Computed values

Within r2SCAN+rVV10, a 3-atom Co cluster on Ru(0001), with a full layer of H in fcc hollows (lowest form found, including any reaction with the surface) (remark: this method missed its lab check; it reacts with the surface, and a lower structure may well be missing; the reference is hcp Co, though this method puts fcc lower) is found to have an energy per atom relative to the bulk metal of 0.95 eV.
orthorhombic As$_2$Zr$_3$ (Pnma) (r2SCAN structure, axes b < c < a) was studied in LAK, where its ballistic conductance per area (across the (001) plane) equals 0.256 ×10¹⁵ S/m², its ballistic conductance per area (across the (100) plane) equals 0.230 ×10¹⁵ S/m², its ballistic conductance per area (across the (010) plane) equals 0.205 ×10¹⁵ S/m², its ballistic conductance per area (across the (110) plane) equals 0.209 ×10¹⁵ S/m², its ballistic conductance per area (across the (101) plane) equals 0.255 ×10¹⁵ S/m² and its ballistic conductance per area (across the (011) plane) equals 0.216 ×10¹⁵ S/m².
orthorhombic TiB (titanium monoboride) (Pnma) was studied in r2SCAN+rVV10//rev-vdW-DF2 (remark: not checked against measurements), where its harmonic free energy of formation at 200 °C equals -0.905 eV/atom, its harmonic free energy of formation at 300 °C equals -0.901 eV/atom and its harmonic free energy of formation at 400 °C equals -0.897 eV/atom.
the Σ11 (110) twist grain boundary in bcc Mo was studied in RPBE (remark: not checked against measurements), where its work of separation equals 4.31 J/m².